Computed values

[r2SCAN meta-GGA] Na2USiO6 (space group P42/m, tetragonal), element: O: O vacancy formation energy E_vac at the surface = 2.34 eV